formula, case, functional, remark, C_Q (e²qQ/h) of ¹⁷O [MHz]
amorphous InGaZnO4 of low density (4.75 g/cm³), "O atom (bonded to 3 In and 1 Ga; 3.97 Å from the defect) at an O vacancy (charge 0; the missing O was bonded to 3 In and 1 Ga; nearest metals In at 2.0 Å, Ga at 2.0 Å, In at 2.2 Å, In at 2.5 Å and Zn at 3.5 Å)", LAK on r²SCAN geometries, such values missed their lab check; a learned potential made the glass, 1.80